Computed values

At the r2SCAN level, BeInAlSe2S2 [C2] shows a highest phonon frequency at q = 0 for the cell used in the calculation of 520.1 1/cm and an E_mix (ref. BeInAlSe4 and BeInAlS4, both I-4) of 4.829 meV per atom. According to LDA, the niobium molybdenum oxide Nb2MoO8 [Cm, No. 8] has an electron effective mass of 1.06 m0. According to PET-OMat-S (machine-learned potential), Mg4SSeTe2 [Amm2, No. 38] has a bulk modulus of 39 GPa. According to r2SCANh, Cd4HgSeTe4 [R3m, No. 160] has a computed direct gap E_g,dir of 0.867 eV. At the rVV10 level, Co2AsPO8 [P-1, No. 2] shows a computed E_g of 1.12 eV. At the HISS level, Sc4Ga5Si3 [Cm] (remark: doubtful: the cell and its end members may not have kept one structure) shows an E_mix (ref. ScSi2 and ScGa2, both Cmcm) of 46.85 meV per atom. At the PBEsol level, In4SbBi3 [P-43m] shows a lowest q = 0 optical phonon frequency ν_opt (minus sign if imaginary) of 21.61 1/cm. According to PBEsol, MnCN2 (manganese carbodiimide) [P-6m2, No. 187] has a Debye temperature from elastic constants of 450.8 K. At the rMS-RPBEl level, intermetallic TaMnIr2 [I-4m2, No. 119] (remark: not the ground state) shows a cell volume per atom of 14.5 Å³ per atom. According to PET-OMAD-S (machine-learned potential), Ge13C [I-4m2, No. 119] (-1% biaxial strain parallel to (001)) has a lowest q = 0 optical phonon frequency ν_opt (minus sign if imaginary) of 45.80 1/cm. According to GW (G0W0 from HSE06), CdZn3S2Se2 [R3m, No. 160] (at the lattice parameters of MgZn3S2Se2) has a computed direct gap E_g,dir of 2.313 eV. According to PBEsol, the indium gallium aluminum antimonide InGaAl2Sb4 [P-4m2, No. 115] (at 2 GPa) has a cell volume per atom of 29.3 Å³ per atom.